Computed values

At the optB88-vdW//rev-vdW-DF2 level, NH₂NH on Ru(0001) in the presence of preadsorbed EtCp (1.9 ligands/nm²) (slab area 1.59 × 10⁻¹⁴ cm² per cell) (remark: the same calculation in rev-vdW-DF2 missed its lab check on clean surfaces; the clean surface's cell may differ in width) shows a change in adsorption energy relative to the clean surface (positive = weaker binding) of 0.38 eV.
According to rev-vdW-DF2, HCOO on Mo(110) precovered with 1.7 ethylbenzene molecules per nm² (1.75 nm² cell, PhEt: ethylbenzene) (remark: this method missed its lab check on clean surfaces; the search may have missed a lower arrangement of the layer; the clean surface's cell may differ in width) has a change in adsorption energy relative to the clean surface (positive = weaker binding) of -0.10 eV.
According to optB88-vdW//rev-vdW-DF2, the hydrogen adatom on the (111) face of rhodium with a pre-existing C5H5 adlayer of 1.9 rings per nm² (slab area 1.57 × 10⁻¹⁴ cm² per cell) (remark: the same calculation in rev-vdW-DF2 missed its lab check on clean surfaces; the clean surface's cell may differ in width) has a change in adsorption energy relative to the clean surface (positive = weaker binding) of 0.03 eV.